Simulation summary

Gd2HgO4 [P-3m1] was studied in r2SCAN meta-GGA, where its heat of formation equals -2.81 eV/atom. Mg$_{2}$SrSb$_{2}$ [P$\bar{3}$m1, trigonal] was studied in HSE06 hybrid DFT, where its calculated direct band gap equals 2.21 eV and its calculated E$_{gap}$ with SO coupling equals 1.27 eV. Within r2SCAN meta-GGA, Be$_{4}$Mo [I4/mmm, tetragonal] is found to have a heat of formation of -0.15 eV/atom. Within r2SCAN meta-GGA, CuInSiTe4 [I-4] is found to have a calculated VBM–CBM gap of 1.29 eV. Within r2SCAN meta-GGA, the (10$\bar{2}$) facet of Nb$_{2}$P$_{4}$O$_{15}$ [P2$_{1}$, monoclinic] is found to have an IP of 9.07 eV. Within r2SCAN meta-GGA, TcBe$_{35}$O$_{36}$ [P3m1, trigonal] is found to have a volume of 7.1 Å³/atom. Within r2SCAN meta-GGA, Zn$_{2}$Pd$_{2}$Ba [I4/mmm, tetragonal] is found to have a shear modulus of elasticity of 21 GPa and an E of 58 GPa. Within r2SCAN meta-GGA, Ca$_{7}$Sr$_{6}$ [R$\bar{3}$m, rhombohedral] is found to have an average energy of a set of vacancies of 0.62 eV. Within r2SCAN meta-GGA, barite-type lead(II) sulfate is found to have a net magnetization of 0.00 μ_B/atom. Within the study of doping limits (r²SCAN, against HSE06's band edges), zircon-type thorium germanate is found to have a VBM-referenced Fermi energy at the hole-doping limit of 1.20 eV. MoCr$_{7}$Ba$_{24}$O$_{48}$ [Cm, monoclinic] was studied in r2SCAN meta-GGA, where its compression modulus equals 37 GPa. Within r2SCAN meta-GGA, V16CSe15 [Fmm2] is found to have a net magnetization of 0.00 μ_B/atom. The (112) facet of Ag$_{2}$Pd$_{5}$Sb [I4/mmm, tetragonal] was studied in r2SCAN meta-GGA, where its specific surface energy equals 1.31 J m⁻². An iron interstitial ($\mathrm{Fe_{i}}$) in danburite (CaSi$_{2}$B$_{2}$O$_{8}$) was studied in r²SCAN, against HSE06's band edges, where its donor ionization energy ΔE$_{D}$ from the conduction band edge equals 1.94 eV, its acceptor CTL w.r.t. VBM equals 5.73 eV and its depth ΔE of the deepest defect level from the closer of E$_{c}$ and E$_{v}$ equals 3.25 eV. Within r²SCAN0, MnCa$_{26}$O$_{27}$ [Fm$\bar{3}$m, cubic] (remark: the magnetic order is undecided) is found to have a maximum magnetic moment on an individual atom of 4.42 μB and a saturation magnetization of 0.08 T. Within DFT (PBEsol), the (101) facet of Al$_{2}$Pt$_{2}$La [P4/nmm, tetragonal] is found to have a WF of 3.27 eV.